First-principles data

Mg2Hg2PbGe3As8 (C2) by HSE06 → theoretical E_g 0.33 eV
tetragonal Br2CsF2Rb (100) surface (I4mm, #107), film 10.4 angstroms in thickness by HSEsol+SOC → theoretical E_g 3.28 eV
Cr3Rh4 (I4/mmm), (100) surface, 5.3 Å film by r2SCAN+rVV10 → theoretical E_g 0.00 eV
monoclinic Cl2Co2O3Te (P2_1/m, #11), 2D form, 1L by HISS → theoretical E_g 4.20 eV